First-principles data

When MoCo2Si3 in R3m is calculated with optB86b-vdW (remark: doubtful: the gap is so narrow that the bands may be inverted), the directionally averaged hole effective mass (harmonic mean) is 0.941 m_e.
We ran hybrid DFT (HSE06) on a bismuth-for-barium substitution in scheelite-type WBaO4 (substituted fraction x = 1/4) (remark: doubtful: it includes the strain energy of another functional's geometry) and found that its substitutional energy is 7.21 eV.
When Mg2SiO4 in Fd-3m is calculated with SCAN, the theoretical largest energy gap near the Fermi level is 5.909 eV and the theoretical E_LUMO − E_HOMO is 5.909 eV. When Mg2SiO4 (forsterite, Pnma) is measured, the band gap is 8.8 eV (298 K, approximate value).
When a neutral Pd vacancy (next to 2 Mg, 2 Mo and 8 Pd) in MgMoPd6 in P4/mmm (32-atom cell) is calculated with HISS, the average DOS within approximately ±0.4 eV of the Fermi level is 0.273 states/eV per atom.
We ran DFT (LDA) on Zn6Rh3Ta2Hf in Cmm2 (remark: doubtful: it includes the strain energy of another functional's geometry) and found that its formation energy per atom is -0.31 eV/atom.
When Sb substituting for Ge in beta-MoGe2 in I4/mmm (1 in 18) is calculated with hybrid DFT (HSE06), the substitutional energy is 1.12 eV.
We ran DFT (PBEsol) on a zinc-for-aluminum substitution in Al2PtHf6 in P-62m (substituted fraction x = 1/6) and found that its substitutional energy is 0.74 eV.
We ran DFT (PBEsol) on Al substituting for Cd in MgCdHg2Te4 in P-42m (1 in 4) and found that its theoretical largest energy gap near the Fermi level is 0.273 eV and its theoretical E_LUMO − E_HOMO is 0.000 eV.